N1 Si3 Ta5 in P6_3/mcm by r²SCAN → Re εr at 633 nm wavelength -3.0, ε2 at 633 nm 25
Au1 Ru3 Sc4 in P4/mmm by r²SCAN → Re εr at 633 nm wavelength -3.5, ε2 at 633 nm 14
C1 P2 Sc6 Se3 in C2/m by r²SCAN → Re εr at 633 nm wavelength 10, ε2 at 633 nm 4.4
Bi2 Sn6 Sr1 in C2/m by r²SCAN+rVV10 → Re εr at 633 nm wavelength -11, ε2 at 633 nm 31
Pt2 Zr3 in P4/mbm by r²SCAN → Re εr at 633 nm wavelength -7.0, ε2 at 633 nm 23
B2 Ir2 Sr1 in Fddd by r²SCAN → Re εr at 633 nm wavelength 8.5, ε2 at 633 nm 13
Ba2 Bi1 Pd6 Sb1 in C2/m by r²SCAN+rVV10 → Re εr at 633 nm wavelength -0.46, ε2 at 633 nm 15
Cu3 Ga4 In1 Sr2 in P-4m2 by r²SCAN → Re εr at 633 nm wavelength -10, ε2 at 633 nm 15